transition-state theory on ωB97M-V//r2SCAN+rVV10 run on amorphous SiO₂ with 4.1×10¹⁴ OH/cm², reaction Ru(tmm)(CO)3 → Ru(tmm)(CO)2* + CO (Ru(tmm)(CO)3 = tricarbonyl(trimethylenemethane)ruthenium) at a full inhibitor layer of octylphosphonic acid (bound by OctPO3H2 + OH* → PC8H18O3* + H2O; 4.1 per nm²), surface cell area 1.45 nm², p = 10 Pa (remark: not checked against measurements; from a constrained structure, not a true saddle; one patch of a glass that a learned potential made; the slab has a lower form; with estimated vibrations) finished: common logarithm of the forward reaction rate coefficient (per second, from the adsorbed state) at 250 °C = -45.4
r2SCAN+rVV10 run on clean C54-TiSi₂(001) surface, reaction Ru(C6H6)(chd) → Ru(C6H6)* + chd* (Ru(C6H6)(chd) = (benzene)(1,3-cyclohexadiene)ruthenium), 1.57 nm² periodic slab model (remark: this method missed its lab check on barriers; from a constrained structure, not a true saddle; the adsorbed molecule has a nearly broken bond; the slab has a lower form) finished: E_a from the adsorbed state = 0.96 eV
transition-state theory on r2SCAN+rVV10 run on pristine Ru(0001), reaction Ru(EtCp)2 → C14H17Ru* + H* (by C-H scission; Ru(EtCp)2 = bis(ethylcyclopentadienyl)ruthenium) at a full inhibitor layer of (diethylamino)trimethylsilane (bound by SiMe3(NEt2) → SiC7H18N* + ½ H2; 1.9 per nm²), less one molecule per cell,, surface cell area 1.57 nm², p = 10 Pa (remark: not checked against measurements; an unconfirmed saddle; assumes that the H is carried off; the inhibitors move aside, over an unknown barrier; with estimated vibrations) finished: log10 of the net rate per site in s⁻¹ at 150 °C, ignoring competing reactions = 3.4, log10 of the net rate per site in s⁻¹ at 250 °C, ignoring competing reactions = 4.1, log10 of the net rate per site in s⁻¹ at 350 °C, ignoring competing reactions = 4.1
ωB97M-V//r2SCAN+rVV10 run on NH₂/NH-terminated amorphous Si₃N₄ (4.3 NH₂/nm², 4.3 NH/nm²), tetrakis(dimethylamido)hafnium adsorbed on a full inhibitor layer of phenol (bound by phenol → C6H5O* + H*; 1.7 per nm²), less one molecule per cell,, 1.16 nm² periodic slab model (remark: not checked against measurements; one patch of a glass that a learned potential made; the slab has a lower form) finished: molecular adsorption energy, E(surface + molecule) − E(surface) − E(molecule) = -1.22 eV
transition-state theory on HSE06-D3(BJ)//r2SCAN+rVV10 run on Si(100)-2×1 fully covered by H–Si–Si–OH dimers with the same orientation along the row, tricarbonyl(trimethylenemethane)ruthenium adsorbed on a full inhibitor layer of (dimethylamino)trimethylsilane (bound by SiMe3(NMe2) + H* → SiC3H9* + C2H7N; 3.4 per nm²), less one molecule per cell,, surface cell area 1.18 nm², p = 10 Pa (remark: not checked against measurements; with estimated vibrations) finished: log10 of the equilibrium site occupancy (fraction of sites) by the intact molecule at 250 °C, neglecting reactions = -6.9
transition-state theory on optB88-vdW//r2SCAN+rVV10 run on pristine Pt(111), HfCl4 adsorbed on a full inhibitor layer of aniline (bound by aniline → aniline*; 1.8 per nm²), surface cell area 1.67 nm², p = 10 Pa (remark: not checked against measurements; it binds more strongly between the inhibitors; rates may be too high at low temperature; with estimated vibrations) finished: log10 of the equilibrium site occupancy (fraction of sites) by the intact molecule at 250 °C, neglecting reactions = -1.2
transition-state theory on rev-vdW-DF2//r2SCAN+rVV10 run on bare W(110), reaction [C6H6N]* + WF6 → F* + [C6H6N]WF5* at a full inhibitor layer of aniline (bound by aniline → C6H6N* + ½ H2; 2.7 per nm²), 1.48 nm² cell, gas at 10 Pa (remark: not checked against measurements; from a constrained structure, not a true saddle; the adsorbed precursor is ionized, so this holds only at about one per cell; the product can fall back, so it assumes a further step that takes 1 s; with estimated vibrations) finished: log10 of the net rate per site in s⁻¹ at 250 °C, ignoring competing reactions = -6.8, log10 of the net rate per site in s⁻¹ at 400 °C, ignoring competing reactions = -8.1, log10 of the net rate per site in s⁻¹ at 550 °C, ignoring competing reactions = -9.0
rev-vdW-DF2//r2SCAN+rVV10 run on amorphous HfO₂ with 6.7×10¹⁴ OH/cm², reaction CoCp2 → Co(C5H5)* + C5H5* (CoCp2 = bis(cyclopentadienyl)cobalt), 1.19 nm² periodic slab model (remark: r2SCAN+rVV10 missed its lab check on barriers; a lower path may exist; a spin crossing wasn't calculated; a structure isn't fully relaxed; its electronic state is in doubt; one patch of a glass that a learned potential made; the path was followed in a higher electronic state; the saddle covers only part of the step) finished: E_a from the adsorbed state = 2.10 eV, energy of the transition state with respect to the separated reactants = 1.20 eV
rev-vdW-DF2//r2SCAN+rVV10 run on pristine TiN(100), reaction [C2H4S2]H* + Ru(EtCp)2 → [C2H4S2]Ru(EtCp)* + EtCpH (Ru(EtCp)2 = bis(ethylcyclopentadienyl)ruthenium) at a full inhibitor layer of 1,2-ethanedithiol (bound by ethanedithiol → C2H5S2* + ½ H2; 3.4 per nm²), 1.78 nm² periodic slab model (remark: not checked against measurements; an unconfirmed saddle; other bonds change too; the reference layer relaxed to a lower form) finished: energy of the transition state with respect to the separated reactants = 1.73 eV, E_a from the adsorbed state = 2.52 eV
transition-state theory on HSE06-D3(BJ)//r2SCAN+rVV10 run on amorphous Al₂O₃ with 7.2×10¹⁴ OH/cm², reaction O-H* + GaCl3 → O-GaCl2* + HCl at a full inhibitor layer of aniline (bound by aniline + OH* → C6H6N* + H2O; 4.5 per nm²), surface cell area 1.11 nm², p = 10 Pa (remark: not checked against measurements; from a constrained structure, not a true saddle; one patch of a glass that a learned potential made; the slab has a lower form; the top may be a constrained point on the way into the layer; with estimated vibrations) finished: Arrhenius activation energy of the surface reaction starting from the adsorbed state at 250 °C = 1.56 eV, common logarithm of the forward reaction rate coefficient (per second, from the adsorbed state) at 250 °C = -1.9, log10 of the backward rate constant (s⁻¹) at 250 °C = 1.1, lg of the reactive collision probability at the surface at 250 °C = -15.6
optB88-vdW//r2SCAN+rVV10 run on amorphous MoO3 with 4.1 OH per nm² (a model of molybdenum's native oxide), carrying the product of O-H* + Mo(NMe2)4 → O-Mo(NMe2)3* + HNMe2, reaction Mo(NMe2)3* + H2 → MoH(NMe2)2* + HNMe2, 1.46 nm² periodic slab model (remark: not checked against measurements; a structure isn't fully relaxed; its electronic state is in doubt; one patch of a glass that a learned potential made; the precursor's own reaction is doubtful) finished: ΔE, separated reactants → separated products = 0.69 eV, desorption energy of the gaseous by-product = 0.79 eV
optB88-vdW//r2SCAN+rVV10 run on amorphous-like RuO₂ layer on Ru(0001) with 3.8 surface OH per nm² (modelling Ru's native oxide), reaction CoCp2 → C10H9Co* + H* (by C-H scission, and then H2O leaves to the gas, taking the surface's OH with it; CoCp2 = bis(cyclopentadienyl)cobalt), 1.57 nm² periodic slab model (remark: r2SCAN+rVV10 missed its lab check on barriers; its electronic state is in doubt; one patch of a glass that a learned potential made) finished: energy of the transition state with respect to the separated reactants = -0.91 eV
r2SCAN+rVV10 run on pristine Mo(110), inhibitor layer of iodoethane (bound by EtI → C2H5* + I*), surface cell area 1.54 nm², 0.7 molecules nm⁻² finished: Φ = 4.22 eV
transition-state theory on HSE06-D3(BJ)//r2SCAN+rVV10 run on Si₀.₅Ge₀.₅(100) with Si-OH and Ge-H on every dimer, zigzagging between the two sides of the row, reaction Ge-H* + Hf(NMe2)4 → Ge-Hf(NMe2)3* + HNMe2 (Hf(NMe2)4 = tetrakis(dimethylamido)hafnium), surface cell area 1.22 nm², p = 10 Pa (remark: r2SCAN+rVV10 missed its lab check on sticking probabilities; one random arrangement of the alloy; with estimated vibrations) finished: log10 of the net rate per site in s⁻¹ at 150 °C, ignoring competing reactions = -1.4, log10 of the net rate per site in s⁻¹ at 250 °C, ignoring competing reactions = -2.4, log10 of the net rate per site in s⁻¹ at 350 °C, ignoring competing reactions = -3.0, log10 of the net rate per site in s⁻¹ at 450 °C, ignoring competing reactions = -3.5
rev-vdW-DF2//r2SCAN+rVV10 run on hydroxylated wurtzite ZnO(0001) (5.6 bridging OH/nm²), reaction [C6H6N]* + MoO2Cl2 → Cl* + [C6H6N]MoO2Cl at a full inhibitor layer of aniline (bound by aniline + OH* → C6H6N* + H2O; 4.9 per nm²), less one molecule per cell,, 1.44 nm² periodic slab model (remark: not checked against measurements; the polar slab has an unscreened field) finished: ΔE_rxn (separated reactants → adsorbed products) = -0.27 eV, ΔE, separated reactants → separated products = 0.01 eV
optB88-vdW//r2SCAN+rVV10 run on bare WC(0001), ending in W, reaction MoO2Cl2 → MoOCl* + O* + Cl* (in which further bonds part too), 0.88 nm² cell (remark: r2SCAN+rVV10 missed its lab check on barriers; a lower path may exist; a structure isn't fully relaxed; other bonds change too) finished: energy of the transition state with respect to the separated reactants = -3.09 eV